Computed values

formula; space group; case; method; remark; result
hexagonal CoFe; P-6m2; Ti_Fe, 1 in 18; DFT-r2SCAN; doubtful; "lattice parameter along the a axis 2.481 angstrom; c-axis length 4.313 angstrom; average nearest-neighbor distance at the 12-coordinate dopant site 2.578 angstrom; volumetric strain based on volume per atom 1.119 %"
monoclinic Ca2LaTaO6; Pc; -; DFT-r2SCAN; -; "lattice parameter along the a axis 5.661 angstrom; length of lattice vector b 5.901 angstrom; c-axis length 9.926 angstrom"
rhombohedral Zr3TaS8; R-3m; -; r2SCAN+D3(BJ); -; "lattice parameter along the a axis 7.180 angstrom; c-axis length 17.83 angstrom"
tetragonal CuAuSn; I4/mmm; In_Au, 1 in 10; DFT-r2SCAN; -; "lattice parameter along the a axis 4.166 angstrom; c-axis length 12.71 angstrom; average nearest-neighbor distance at the 9-coordinate dopant site 2.882 angstrom; volumetric strain based on volume per atom 1.608 %"
ferroelectric LiNbO3; R3c; P substituting for O, 1 in 24; DFT-r2SCAN; -; "lattice parameter along the a axis 5.207 angstrom; c-axis length 14.06 angstrom; average nearest-neighbor distance at the 4-coordinate dopant site 2.435 angstrom; volumetric strain based on volume per atom 4.465 %"
Zn3S2Te; R3m; Mg substituting for Zn (next to 3 S and 1 Te), 1 in 12; DFT-r2SCAN; -; "lattice parameter along the a axis 4.005 angstrom; c-axis length 29.44 angstrom; average nearest-neighbor distance at the 4-coordinate dopant site 2.543 angstrom; volumetric strain based on volume per atom 1.232 %"
monoclinic Cu7Al3; C2/m; -; DFT-PBEsol; -; "lattice parameter along the a axis 13.22 angstrom; length of lattice vector b 3.722 angstrom; c-axis length 5.117 angstrom; ρ 7.181 g/cm3; mean distance to the closest neighbouring atom 2.529 angstrom; β angle of the conventional unit cell 105.0 °"
trigonal V10Si6C; P-31m; Ta_V (site 3 of 3), 1 in 20; DFT-r2SCAN; -; "lattice parameter along the a axis 7.125 angstrom; c-axis length 4.808 angstrom; mean separation between the doped site and its nearest neighbour (NN) 2.157 angstrom; volumetric strain based on volume per atom 1.083 %"
HgGaTeI; P3m1; -; r2SCAN+D3(BJ); -; "lattice parameter along the a axis 4.135 angstrom; c-axis length 8.994 angstrom; ρ 6.542 g/cm3; mean distance to the closest neighbouring atom 2.664 angstrom; average distance from Ga to its 4 nearest neighbors 2.632 angstrom"
monoclinic Hg2Zn3S5; Cm; Au_Zn (site 3 of 3), 1 in 9; DFT-r2SCAN; -; "lattice parameter along the a axis 13.12 angstrom; length of lattice vector b 3.953 angstrom; c-axis length 9.723 angstrom; average nearest-neighbor distance at the 4-coordinate dopant site 2.466 angstrom; volumetric strain based on volume per atom 0.783 %"
LaAu5; P6/mmm; Zn substituting for Au (6-fold site), 6.67% Zn; DFT-r2SCAN; -; "lattice parameter along the a axis 5.612 angstrom; c-axis length 4.606 angstrom; average nearest-neighbor distance at the 6-coordinate dopant site 2.707 angstrom; volumetric strain based on volume per atom -0.735 %"
orthorhombic CaZn2Sb2; Amm2; Sn_Sb (8-fold site), 1 in 12; DFT-r2SCAN; -; "lattice parameter along the a axis 4.338 angstrom; length of lattice vector b 4.270 angstrom; c-axis length 13.94 angstrom; average nearest-neighbor distance at the 8-coordinate dopant site 2.991 angstrom; volumetric strain based on volume per atom -0.175 %"